When AlMo$_{4}$N$_{2}$Ru (space group P-6m2) ((1,1) superlattice) is calculated with RPA@r2SCAN, the formation energy is -0.18 eV/atom.
We ran DFT-r2SCAN on CoGe$_{2}$Pd (space group P2$_{1}$/c) ((2,2) superlattice) and found that its formation energy is -0.26 eV/atom.
When LaLuV2O8 (space group P2/c) (2 + 2 superlattice) is calculated with SCAN+rVV10 (remark: doubtful: it includes the strain energy of another functional's geometry), the formation energy is -3.35 eV/atom.
When PbTi$_{2}$ (space group Cmcm) is calculated with DFT-HSE06 (remark: doubtful: it includes the strain energy of another functional's geometry), the formation energy is -0.06 eV/atom.
When CSc$_{2}$ (space group P-3m1) is calculated with DFT (LDA) (remark: doubtful: it includes the strain energy of another functional's geometry), the formation energy is -0.44 eV/atom.
When CoMnSnZr (space group F-43m) is calculated with RPA@PBEsol (remark: doubtful: it includes the strain energy of another functional's geometry), the formation energy is -0.26 eV/atom.
When MgO$_{4}$Sr (space group C2) is calculated with DFT-r2SCAN, the formation energy is -1.87 eV/atom.
When Hf$_{2}$RhRu (space group P4/mmm) ((3,3) superlattice) is calculated with PET-OMat-S (machine-learned potential), the formation energy is -0.81 eV/atom.
We ran PET-OMat-S (machine-learned potential) on Cr$_{2}$Se$_{4}$Ti (space group C2/m) and found that its formation energy is -0.70 eV/atom.
We ran MS-B86bl on AlCdRh$_{4}$TiZn (space group P4/mmm) ((1,1) superlattice) (remark: doubtful: it includes the strain energy of another functional's geometry) and found that its formation energy is -0.68 eV/atom.
When molybdenum ruthenium platinum silicide (Mo2RuPtSi2) (space group Pmc21) (superlattice period 1 + 1) is calculated with DFT (LDA) (remark: doubtful: it includes the strain energy of another functional's geometry), the formation energy is -0.49 eV/atom.
We ran DFT (LDA) on SSe$_{6}$TeZr$_{4}$ (space group Pm) (remark: doubtful: it includes the strain energy of another functional's geometry) and found that its formation energy is -1.31 eV/atom.
When LaPdGe2Si (space group I4mm) is calculated with DFT-HSE06 (remark: doubtful: it includes the strain energy of another functional's geometry), the formation energy is -0.78 eV/atom.
We ran optB86b-vdW on CoHfNiZr (space group Amm2) (remark: doubtful: it includes the strain energy of another functional's geometry) and found that its formation energy is -0.47 eV/atom.
When S$_{2}$Se$_{2}$TiZr (space group Pm) ((1,1) superlattice) is calculated with rev-vdW-DF2, the formation energy is -1.41 eV/atom.
When Al$_{3}$CuRh$_{4}$ (space group Pmmm) is calculated with DFT-PBEsol, the formation energy is -0.82 eV/atom.
When As$_{2}$Ni$_{2}$Yb (space group I4/mmm) is calculated with PET-OMat-S (machine-learned potential), the formation energy is -0.71 eV/atom.
We ran DFT-r2SCAN on AlGaPt$_{2}$Rh (space group Cmmm) ((2,2) superlattice) and found that its formation energy is -0.78 eV/atom.
When BrO$_{2}$SrY (space group I4mm) is calculated with vdW-DF2 (remark: doubtful: it includes the strain energy of another functional's geometry), the formation energy is -3.28 eV/atom.
We ran DFT-PBEsol on NbO$_{4}$Ru (space group Cmmm) ((1,1) superlattice) and found that its formation energy is -1.89 eV/atom.
We ran mBEEF on AlMgY$_{4}$Zn$_{2}$ (space group P4/mmm) ((1,1) superlattice) (remark: doubtful: it includes the strain energy of another functional's geometry) and found that its formation energy is -0.35 eV/atom.
We ran rMS-RPBEl on Ta5VPd2 (space group P-4m2) (remark: doubtful: it includes the strain energy of another functional's geometry) and found that its formation energy is -0.18 eV/atom.
We ran MACE-MPA-0 (machine-learned potential) on CoSiSm (space group P4/nmm) and found that its formation energy is -0.71 eV/atom.
We ran DFT-HSE06 on BiHf$_{3}$InMnZr$_{3}$ (space group P-6) ((1,1) superlattice) (remark: doubtful: it includes the strain energy of another functional's geometry) and found that its formation energy is -0.01 eV/atom.